At the GGA-PBEsol level, Nb3Ru (#225) shows a formation energy of -0.21 eV/atom.

According to BEEF-vdW, pyrite-type PbO2 (Pa-3) has a formation energy of -0.83 eV/atom. In the lab, PbO2 (β, tetragonal, P42/mnm) shows a formation enthalpy of -276.6 kJ/mol (298 K).

At the N12 level, SrWO4 (R-3m) shows a formation energy of -2.27 eV/atom. In experiments on SrWO4 (tetragonal, I41/a), the formation enthalpy is -1639.7 kJ/mol (298 K).

According to MACE-MPA-0 (machine-learned potential), W4Mo3 (#160) has a formation energy of 0.00 eV/atom.

At the DFT-LDA level, ScAg2GaS4 (#82) shows a formation energy of -0.88 eV/atom.

According to optB86b-vdW, LaCu2Sn3 (P6/mmm) has a formation energy of -0.24 eV/atom.

At the HSE level, Rb3K2AgBi2 (#166) shows a formation energy of -0.41 eV/atom.

According to r²SCAN, Fe3Al2Si (#123) has a formation energy of -0.23 eV/atom.

At the r²SCAN level, MgScIrNi (#216) shows a formation energy of -0.61 eV/atom.

According to optB86b-vdW, Au2CdGeSe2Te2 (#5) (remark: doubtful: it includes the strain energy of another functional's geometry) has a formation energy of -0.09 eV/atom.

According to HSE, Y2AuAg3 (#99) (remark: doubtful: it includes the strain energy of another functional's geometry) has a formation energy of -0.50 eV/atom.

According to RPA@r2SCAN, GaScIn2N4 (Cmmm) has a formation energy of -0.43 eV/atom.

At the AM05 level, LaAuGa3 (#107) shows a formation energy of -0.69 eV/atom.

According to MACE-MPA-0+D3(BJ) (machine-learned potential), LaAuOS (#67) has a formation energy of -2.15 eV/atom.

At the GGA-PBEsol level, HgYOSe (#5) shows a formation energy of -1.99 eV/atom.

According to SG4, In2B3As2Sb3 (R3m) has a formation energy of 0.30 eV/atom.

At the MACE-MPA-0 (machine-learned potential) level, ordered BaScAs0.75P0.25 (#107) shows a formation energy of -0.94 eV/atom.

According to HSE, MgHf4InC2 (#187) (remark: doubtful: it includes the strain energy of another functional's geometry) has a formation energy of -0.68 eV/atom.

At the WC level, Bi2InS4Cl (#12) (remark: doubtful: it includes the strain energy of another functional's geometry) shows a formation energy of -0.58 eV/atom.

At the r2SCAN+D3(BJ) level, Mg3Zn3GeO8 (#12) shows a formation energy of -2.23 eV/atom.

At the PET-OMat-S (machine-learned potential) level, VPd7 (#225) shows a formation energy of -0.13 eV/atom.

At the r²SCAN level, HfPt2In (#123) shows a formation energy of -0.88 eV/atom.

According to GGA-PBEsol, magnesium wolframate (#63) has a formation energy of -2.43 eV/atom. Experimentally, MgWO4 (P2/c) has a formation enthalpy of -2.619 eV/atom (298 K).

According to HSE, TaPd2In (#123) has a formation energy of -0.46 eV/atom.

According to vdW-DF3-opt2, Zr2Zn3Ga (#25) (remark: doubtful: it includes the strain energy of another functional's geometry) has a formation energy of -0.42 eV/atom.

At the r²SCAN level, Ta2Mo3N5 (#187) shows a formation energy of -0.74 eV/atom.

At the r2SCAN+D3(BJ) level, Ga2AlB2As5 (#8) shows a formation energy of -0.20 eV/atom.

At the PET-OMAD-S (machine-learned potential) level, rocksalt gallium monoarsenide shows a formation energy of -0.05 eV/atom. Measurements on GaAs (F-43m) find a formation enthalpy of -71 kJ/mol (298 K).

According to PET-OMAD-S (machine-learned potential), LaAgIn2 (R3m) has a formation energy of -0.31 eV/atom.

At the r²SCAN level, K2CuCl (#63) shows a formation energy of -0.91 eV/atom.

At the GGA-PBEsol level, ordered W0.75Mo1.25Ta (#44) shows a formation energy of -0.12 eV/atom.

According to MACE-MPA-0 (machine-learned potential), Sr2TlTaO6 (#12) has a formation energy of -2.59 eV/atom.